Calculated properties

Compound, Case, Theory, Remark, Arithmetic mean of the H-N ICOHP over added H atoms bonded to 1 N [eV], Mean hydrogen–nitrogen bond order (ICOBI) for added hydrogen bound to 1 N
"OH/H-terminated GaN(10-10) (OH on every top Ga, H on every top N) with 8.1 HCl nm⁻² adsorbed", A = 0.99 nm² per surface cell, r²SCAN+rVV10, "a rebuilt layer, which a real surface needn't reach; from a provisional projection", -9.22, 0.82